First-principles data

[PBEsol ΔSCF on r2SCAN+rVV10 geometries] (101) surface of α-cristobalite SiO2 with a single-silanol density of 4.9 nm⁻², N atom (in a molecule with no bond to the surface; bonded to H and 2 C; accepting an H bond from O, donating an H bond to O) of intact adsorbed HNEtMe, coverage 0.61 per nm² (remark: not checked against measurements; at best metastable, as a reacted form is lower): core-level N 1s binding-energy shift (relative to N bonded to H and 2 C in gaseous HNEtMe) = 0.76 eV
[r2SCAN ΔSCF on r2SCAN+rVV10 geometries] hydroxylated monoclinic HfO2(-111) surface (2.3 terminal OH/nm², 2.3 bridging OH/nm²), N atom (in C9H23HfN3; bonded to 2 C and Hf) of the adsorbed product of the step O-Hf(NEtMe)3* + O → O-Hf(NEtMe)2(NMeCHMe)* + OH (earlier: Hf(NEtMe)4 binds at O-H and loses NEtMe as HNEtMe), coverage 0.76 per nm² (remark: not checked against measurements; the product may have lower forms): E_B(N 1s) − E_B(N 1s of N bonded to 2 C and one Hf in gaseous TEMAH) = 0.21 eV, initial-state contribution to the N 1s core-level shift relative to N bonded to 2 C and Hf in gas-phase Hf(NEtMe)4 = 1.20 eV, final-state term ΔE_final of the N 1s binding-energy shift from N with 2 C and one Hf as nearest neighbours in Hf(NEtMe)4 vapour = -0.99 eV
[r2SCAN ΔSCF] 2H-aluminum nitride, complex of gallium substituting for aluminum and zirconium substituting for aluminum, charge +1, atom: N with 2 Al at 1.90 Å, 1 Ga at 1.97 Å and 1 Zr at 2.06 Å, 2.0 Å from the defect (remark: such values missed their lab check): N 1s core-level shift relative to the perfect crystal = 0.67 eV, N 1s initial-state CLS vs. defect-free bulk = 1.03 eV, final-state contribution to the N 1s core-level shift relative to the perfect crystal = -0.36 eV